DFT results

At the r²SCAN level, intermetallic Mn3Ir in Cmcm, No. 63 shows a formation energy of -0.35 eV/atom.
At the r²SCAN level, the yttrium platinum germanide Y3Pt7Ge2 in Cmmm, No. 65 shows a plasma frequency of 3.44 eV, a rms Fermi velocity of 4.79 ×10⁵ m/s, a resistivity times mean free path of 21.3 ×10⁻¹⁶ Ω m², a lowest plasma frequency of 2.80 eV, a highest plasma frequency of 3.81 eV and a resistivity times mean free path along best axis of 17.8 ×10⁻¹⁶ Ω m².
At the HSE06 level, Ca3BeON2 in P4/mmm shows a calculated band gap of 2.29 eV.
According to r²SCAN, intermetallic Mg8RuCu2 in Immm, No. 71 has a states at the Fermi level of 0.35 per eV per atom.
At the r²SCAN+rVV10 level, C10H14MnN4O8 in P-1, No. 2 shows a nearest neighbours (O–H) of 0.97 Å, a nearest neighbours (C–H) of 1.08 Å, a nearest neighbours (C–O) of 1.25 Å, a nearest neighbours (N–N) of 1.32 Å, a nearest neighbours (C–N) of 1.33 Å and a nearest neighbours (Mn–O) of 2.13 Å.
According to r²SCAN, intermetallic Ca3Au3Zn8 in Immm, No. 71 has a mean Bader basin volume (Ca) of 13.8 Å³, a mean Bader basin volume (Au) of 24.8 Å³ and a mean Bader basin volume (Zn) of 18.2 Å³.
At the r²SCAN level, the scandium zirconium nitride Sc3Zr2N4 in C2/m, No. 12 shows an absorption of a small sphere in water (400 to 700 nm) of 26 μm²/μm³ and an absorption of a small sphere in water (700 to 1350 nm) of 7.6 μm²/μm³.
According to r²SCAN+rVV10, K2BrCl in R-3m, No. 166 has a nearest neighbours (K–Cl) of 3.14 Å and a nearest neighbours (K–Br) of 3.25 Å.